Computed values

We ran PBEsol on Hf4FeNiAs2 in Pm and found that its density of states N(E) averaged over approximately EF ± 0.4 eV is 0.714 states/eV per atom.
When Pt substituting for Ir in Mg3Ir3ZnGa2 in P-62m, No. 189 (sublattice concentration 1/9) is calculated with PBEsol, the substitution energy E_sub is -0.6 eV.
When a neutral vacant Cu site in CuIn2Sn2 in C2/c, No. 15 (cell size N_atoms = 30) is calculated with r²SCAN, the density of states N(E) averaged over approximately EF ± 0.4 eV is 0.412 states/eV per atom.
When the (0001) surface plane of ScFe6Ge4 in R-3m, No. 166 (d_slab = 19.6 Å) is calculated with r²SCAN (remark: not the ground state), the ⟨dNN⟩ is 2.528 Å, the extent of the slab's atomic coordinates along the surface normal is 19.00 Å and the separation of the closest pair of atoms is 2.483 Å.
When Cr substituting for Al in rock-salt aluminium nitride (sublattice concentration 1/27) is calculated with r²SCAN+rVV10, the net spin magnetic moment per cell is 3 μB and the maximum spin magnetic moment on a single atom is 2.527 μB.
When Fe substituting for Nb (7-fold site) in Nb5Se4 in I4/m, No. 87 (sublattice concentration 1/15) is calculated with HSE06, the density of states N(E) averaged over approximately EF ± 0.4 eV is 0.365 states/eV per atom, the spin polarization near the Fermi level is -4.27 %, the net spin magnetic moment per cell is 3.425 μB and the maximum spin magnetic moment on a single atom is 3.130 μB.
We ran HISS on a neutral Te-on-Se antisite (site 2 of 4) in HfZrSe2Te2 in P3m1 (48-atom cell) and found that its density of states N(E) averaged over approximately EF ± 0.4 eV is 0.109 states/eV per atom.
We ran SevenNet-0 (machine-learned potential) on a neutral vacant Nb site in NbNiCuAl in F-43m, No. 216 (supercell size: 32 atoms, reference: pure elements) and found that its formation energy is 0.1 eV.
We ran PET-OMat-S (machine-learned potential) on Hf4CuGa in P4/mcc, No. 124 and found that its bulk modulus B0 is 111 GPa.
When a neutral vacant In site (next to 1 N) in In5NAs4 in I-4, No. 82 (supercell size: 30 atoms, reference: pure elements) is calculated with HSE06 (remark: doubtful: it includes the strain energy of another functional's geometry), the formation energy is 3.9 eV.
When a neutral Ge-on-Si antisite (site 4 of 4) in SnSi7Ge8 in P-42m (32-atom cell, from the pure elements) is calculated with PBEsol, the formation energy is 0.0 eV.
We ran mTASK on Br substituting for S in a sheet of Mo2SSe2Te (25% Br) and found that its calculated largest eigenvalue gap in the neighborhood of the Fermi level is 0.974 eV and its calculated energy separation between the highest filled and lowest empty states is 0.177 eV.
When a neutral Sn vacancy in Hf6MnSn2 in P-62m (27-atom cell) is calculated with r²SCAN, the density of states N(E) averaged over approximately EF ± 0.4 eV is 0.900 states/eV per atom.
When a neutral vacant Pd site (next to 4 Au and 8 Pd) in PtPd6Au in P4/mmm, No. 123 (cell size N_atoms = 32) is calculated with PBEsol, the density of states N(E) averaged over approximately EF ± 0.4 eV is 1.505 states/eV per atom.
When Ba2PdZn3Ga4 in P-4m2, No. 115 is calculated with BEEF-vdW, the density of states N(E) averaged over approximately EF ± 0.4 eV is 0.505 states/eV per atom.
We ran HSE06 on the (1 1 0) surface plane of BaSrTe2 in P4/mmm, No. 123 (d_slab = 6.8 Å) and found that its calculated lowest direct bandgap is 2.660 eV.